Simulation summary

monoclinic Mn4NBr5 [C2/m, No. 12] | r2SCAN+U+rVV10 | volumetric mass density: 4.80 g/cm^3 | E_hull (compound itself excluded from the hull): 83 meV/atom